DFT results

At the PBE level, ordered GaAs0.25P0.75 [P-43m] (remark: doubtful) shows a mean electronic relative permittivity of 11.60 and a long-wavelength refractive index (mean over directions) of 3.406. At the optB86b-vdW level, Fe on the Co site in Al2NiCo [Fm-3m] (1 in 8) shows a density of states within about 0.4 eV of the Fermi level of 0.578 states/eV per atom, a spin polarisation near the Fermi level of -3.92 %, a net spin moment of the cell of 5.279 μB and a largest spin moment on one atom of 0.770 μB.